crystal; space group; functional; result
BaIn2Pd; Cmcm; r²SCAN; "mean Bader charge on barium atoms 1.22 e; mean Bader charge on palladium atoms -0.98 e; mean Bader charge on indium atoms -0.12 e"
CrF6Gd; R-3; r2SCAN+U; "mean Bader charge on gadolinium atoms 2.39 e; mean Bader charge on chromium atoms 2.09 e; mean Bader charge on fluorine atoms -0.75 e"
La4N5Zr; I4; r²SCAN; "mean Bader charge on lanthanum atoms 1.73 e; mean Bader charge on zirconium atoms 2.18 e; mean Bader charge on nitrogen atoms -1.82 e"
Ag2AlZn; P2/m; r²SCAN; "mean Bader charge on silver atoms -0.42 e; mean Bader charge on zinc atoms 0.02 e; mean Bader charge on aluminum atoms 0.83 e"
BeKO4P; Pna2_1; r²SCAN; "mean Bader charge on potassium atoms 0.89 e; mean Bader charge on beryllium atoms 1.77 e; mean Bader charge on phosphorus atoms 3.90 e; mean Bader charge on oxygen atoms -1.64 e"
AcNb2O8Rb3; P-3m1; r²SCAN; "mean Bader charge on rubidium atoms 0.87 e; mean Bader charge on actinium atoms 2.34 e; mean Bader charge on niobium atoms 2.65 e; mean Bader charge on oxygen atoms -1.28 e"
K2PdC2; P-3m1; r²SCAN; "mean Bader charge on potassium atoms 0.79 e; mean Bader charge on palladium atoms -0.29 e; mean Bader charge on carbon atoms -0.65 e"
GeN4SnZn2; I-4; r²SCAN; "mean Bader charge on zinc atoms 1.11 e; mean Bader charge on tin atoms 2.02 e; mean Bader charge on germanium atoms 2.05 e; mean Bader charge on nitrogen atoms -1.57 e"